PET-MAD-S 1.6 (machine-learned potential) run on barium tin titanium oxide Ba2SnTiO6 in Amm2, -1% biaxial strain in the (001) plane finished: strain energy = 2.850 meV/atom, average of the two in-plane principal stresses (tension taken as positive) = -3.401 GPa
RPBE run on Ta2O5 in Cmmm, -1.5% uniaxial strain along [001] finished: strain energy = 7.445 meV/atom, axial stress under uniaxial loading (tensile positive) = -11.05 GPa
WC run on AsB2N in P-4m2, -1% uniaxial strain along [001] finished: strain energy = 1.153 meV/atom, axial stress under uniaxial loading (tensile positive) = -3.894 GPa
MACE-MPA-0 (machine-learned potential) run on TlTe in I4/mcm, -1% biaxial strain in the (100) plane finished: strain energy = 0.740 meV/atom, average of the two in-plane principal stresses (tension taken as positive) = -0.333 GPa
PET-OMAD-S (machine-learned potential) run on chalcopyrite AlCuSe2, +3% biaxial strain in the (001) plane, other dimensions held finished: strain energy = 16.65 meV/atom, average of the two in-plane principal stresses (tension taken as positive) = 3.905 GPa
PET-OMat-S (machine-learned potential) run on GeNi2Pt2Si3 in Pm, -1% uniaxial strain along [100] finished: strain energy = 0.599 meV/atom, axial stress under uniaxial loading (tensile positive) = -1.311 GPa
PET-OMat-S (machine-learned potential) run on intermetallic Co5Pd3 in C2/m, -1.5% uniaxial strain along [010] finished: strain energy = 2.146 meV/atom, axial stress under uniaxial loading (tensile positive) = -3.728 GPa
PBE run on sodium strontium phosphide NaSrP in P-62m, +1% biaxial strain in the (0001) plane, other dimensions held finished: strain energy = 1.161 meV/atom, average of the two in-plane principal stresses (tension taken as positive) = 0.869 GPa
SevenNet-0 (machine-learned potential) run on zirconium hafnium oxide Zr3HfO8 in Amm2, -1% uniaxial strain along [100] finished: strain energy = 0.701 meV/atom, axial stress under uniaxial loading (tensile positive) = -1.938 GPa
PET-MAD-S 1.6 (machine-learned potential) run on molybdenum carbide Mo6C5 in C2/m, +0.8% biaxial strain in the (001) plane finished: strain energy = 1.704 meV/atom, average of the two in-plane principal stresses (tension taken as positive) = 2.962 GPa
MACE-MPA-0 (machine-learned potential) run on lithium copper bismuth oxide LiCu4BiO4 in C2, -1.5% biaxial strain in the (001) plane, other dimensions held finished: strain energy = 2.133 meV/atom, average of the two in-plane principal stresses (tension taken as positive) = -1.669 GPa
SevenNet-0 (machine-learned potential) run on lanthanum ruthenium silicide LaRuSi in P4/nmm, -1.5% biaxial strain in the (001) plane finished: strain energy = 4.005 meV/atom, average of the two in-plane principal stresses (tension taken as positive) = -1.996 GPa
PET-MAD-S 1.6 (machine-learned potential) run on W2MoO9 in Cmmm, +2.25% shear strain between [001] and [100] finished: strain energy = 1.432 meV/atom, shear stress σs = 1.349 GPa
rev-vdW-DF2 run on Ge2Sb4Se3Te5 in R3m, +1.5% biaxial strain in the (0001) plane finished: strain energy = 2.938 meV/atom, average of the two in-plane principal stresses (tension taken as positive) = 1.079 GPa
PW91 run on BN, sheet, +1.6% biaxial strain in its plane finished: strain energy = 14.78 meV/atom, avg. in-plane σ2D (tension > 0) = 5.260 N/m
PET-OMAD-S (machine-learned potential) run on Hg4SeTe3 in P-43m, -0.8% uniaxial strain along [110] finished: strain energy = 0.154 meV/atom, axial stress under uniaxial loading (tensile positive) = -0.212 GPa
PBEsol run on scandium gold germanide ScAuGe in P6_3mc, +3% biaxial strain in the (11-20) plane finished: strain energy = 14.71 meV/atom, average of the two in-plane principal stresses (tension taken as positive) = 4.066 GPa
SevenNet-l3i5 (machine-learned potential) run on hafnium zirconium oxide Hf2Zr3O10 in R-3m, +2% biaxial strain in the (0001) plane finished: strain energy = 7.346 meV/atom, average of the two in-plane principal stresses (tension taken as positive) = 5.153 GPa
PBE+D3 run on lithium copper bromide LiCuBr2 in P-4m2, +1.5% biaxial strain in the (001) plane, other dimensions held (remark: doubtful: it relaxed to a cell whose proportions differ from the given one's by over 8%) finished: strain energy = 1.673 meV/atom, average of the two in-plane principal stresses (tension taken as positive) = 0.783 GPa
WC run on antiperovskite Ca3SnO in Pm-3m, +2.4% shear strain between [001] and [110] finished: strain energy = 2.159 meV/atom, shear stress σs = 1.325 GPa
rigid-ion Morse (force field) run on rutile TiO2 in P42/mnm, +1.8% shear strain between [110] and [001] finished: strain energy = 1.429 meV/atom, shear stress σs = 2.430 GPa
PBEsol run on strontium lead zirconium oxide SrPbZr2O6 in Pmm2, +0.5% uniaxial strain along [010] finished: strain energy = 0.185 meV/atom, axial stress under uniaxial loading (tensile positive) = 1.022 GPa
CHGNet 0.3.0 (machine-learned potential) run on CoNi3Si4 in Pm, +1% uniaxial strain along [010] (remark: doubtful: it relaxed to a cell whose proportions differ from the given one's by over 8%) finished: strain energy = 0.207 meV/atom, axial stress under uniaxial loading (tensile positive) = 0.695 GPa
GFN1-xTB (tight binding) run on GeSi3 in P2/m, +1.6% biaxial strain in the (001) plane finished: strain energy = 5.639 meV/atom, average of the two in-plane principal stresses (tension taken as positive) = 2.448 GPa